Computed values

HSE06+D3(BJ)//r²SCAN+rVV10 predicts that Re_6 adsorbed on pristine rutile TiO<sub>2</sub>(110) (lowest form found, unreacted with the surface) (remark: the same calculation in r2SCAN+rVV10 missed its lab check; rests on an intact structure that is metastable against reacting with the surface; the program warned about an electronic state; depends on the slab's thickness) has a binding energy per atom relative to isolated adatoms (positive = bound) of 2.85 eV and a fragmentation energy, N → 4 + 2 atoms, both fragments adsorbed of 2.98 eV. r²SCAN+rVV10 gives Sn ad-cluster of 2 atoms on Ag(111) (lowest form found, unreacted with the surface) (remark: this method missed its lab check) a binding energy per atom relative to isolated adatoms (positive = bound) of 0.38 eV, a dissociation energy for loss of one atom as an isolated adatom of 0.75 eV and a binding energy per atom relative to free atoms (positive = bound) of 3.34 eV. r²SCAN+rVV10 gives a 6-atom Bi cluster on Mo(110), with half a layer of O in threefold hollows (2×1) (lowest form found, unreacted with the surface) (remark: this method missed its lab check; a larger cell may hold a lower, longer shape; the flat form isn't level) a binding energy per atom relative to isolated adatoms (positive = bound) of -0.12 eV, a binding energy per atom relative to free atoms (positive = bound) of 2.80 eV, a fragmentation energy, N → 4 + 2 atoms, both fragments adsorbed of -0.01 eV and a fragmentation energy, N → 3 + 3 atoms, both fragments adsorbed of -0.41 eV. r²SCAN+rVV10 predicts that an adsorbed bismuth cluster of 5 atoms on clean RuO<sub>2</sub>(110) (lowest form found, unreacted with the surface) (remark: this method missed its lab check; the slab's magnetism may be an artefact) has a binding energy per atom relative to isolated adatoms (positive = bound) of 0.44 eV, a dissociation energy for loss of one atom as an isolated adatom of 0.39 eV, a binding energy per atom relative to free atoms (positive = bound) of 2.89 eV and a fragmentation energy, N → 3 + 2 atoms, both fragments adsorbed of 0.07 eV. r²SCAN+rVV10 gives W4 cluster adsorbed on graphene (lowest form found, unreacted with the surface) (remark: this method missed its lab check) a binding energy per atom relative to isolated adatoms (positive = bound) of 3.42 eV, a dissociation energy for loss of one atom as an isolated adatom of 5.38 eV, a formation energy per metal atom (reference: bulk metal) of 4.35 eV, a binding energy per atom relative to free atoms (positive = bound) of 4.00 eV and a fragmentation energy, N → 2 + 2 atoms, both fragments adsorbed of 6.13 eV. r²SCAN+rVV10 predicts that a 6-atom Ag cluster on Rh(111) (lowest form found, unreacted with the surface) (remark: this method missed its lab check; the slab's magnetism may be an artefact; a cluster changed between flat and heaped in this method) has a binding energy per atom relative to isolated adatoms (positive = bound) of 0.28 eV, a dissociation energy for loss of one atom as an isolated adatom of 0.43 eV, a formation energy per metal atom (reference: bulk metal) of 0.03 eV, a binding energy per atom relative to free atoms (positive = bound) of 3.15 eV, a fragmentation energy, N → 4 + 2 atoms, both fragments adsorbed of 0.65 eV and a fragmentation energy, N → 3 + 3 atoms, both fragments adsorbed of 0.62 eV. rev-vdW-DF2 gives an adsorbed aluminum cluster of 5 atoms on clean InP(110) (lowest form found, unreacted with the surface) (remark: the same calculation in r2SCAN+rVV10 missed its lab check; may include a change of the surface itself; the intact adatom is only metastable; rests on an intact structure that is metastable against reacting with the surface; the flat form isn't level) a binding energy per atom relative to isolated adatoms (positive = bound) of 0.41 eV and a dissociation energy for loss of one atom as an isolated adatom of 0.51 eV. RPBE gives a cluster of 3 Pd atoms on the clean (100) surface of distorted cubic TaN (lowest form found, unreacted with the surface) (remark: the same calculation in r2SCAN+rVV10 missed its lab check; a soft, vacancy-free slab, unlike the real crystal) a binding energy per atom relative to isolated adatoms (positive = bound) of 0.24 eV, a dissociation energy for loss of one atom as an isolated adatom of 0.35 eV and a binding energy per atom relative to free atoms (positive = bound) of 2.64 eV. rev-vdW-DF2 gives Bi_6 cluster supported on a MoSe<sub>2</sub> monolayer (lowest form found, unreacted with the surface) (remark: the same calculation in r2SCAN+rVV10 missed its lab check) a binding energy per atom relative to isolated adatoms (positive = bound) of 1.97 eV, a dissociation energy for loss of one atom as an isolated adatom of 2.36 eV, a binding energy per atom relative to free atoms (positive = bound) of 2.38 eV, a fragmentation energy, N → 4 + 2 atoms, both fragments adsorbed of 1.23 eV and a fragmentation energy, N → 3 + 3 atoms, both fragments adsorbed of 2.27 eV. RPBE gives a 4-atom Bi cluster on Ru(0001), with a full layer of H in fcc hollows (lowest form found, unreacted with the surface) (remark: the same calculation in r2SCAN+rVV10 missed its lab check; includes the adatoms' reaction with the surface's H) a binding energy per atom relative to isolated adatoms (positive = bound) of -0.18 eV and a dissociation energy for loss of one atom as an isolated adatom of -0.40 eV. PBEsol predicts that a cluster of 2 nickel atoms on hydroxylated monoclinic HfO<sub>2</sub>(-111) with terminal and bridging OH densities of 2.3 and 2.3 per nm² (lowest form found, unreacted with the surface) (remark: the same calculation in r2SCAN+rVV10 missed its lab check) has a binding energy per atom relative to isolated adatoms (positive = bound) of -0.29 eV, a dissociation energy for loss of one atom as an isolated adatom of -0.58 eV, a formation energy per metal atom (reference: bulk metal) of 2.33 eV and a binding energy per atom relative to free atoms (positive = bound) of 3.13 eV. PBEsol predicts that a 6-atom Al cluster on bare TiC(100) (lowest form found, unreacted with the surface) (remark: the same calculation in r2SCAN+rVV10 missed its lab check; a much lower form may have been missed) has a binding energy per atom relative to isolated adatoms (positive = bound) of 1.00 eV, a formation energy per metal atom (reference: bulk metal) of -0.10 eV, a binding energy per atom relative to free atoms (positive = bound) of 3.91 eV, a fragmentation energy, N → 4 + 2 atoms, both fragments adsorbed of 1.95 eV and a fragmentation energy, N → 3 + 3 atoms, both fragments adsorbed of 2.97 eV.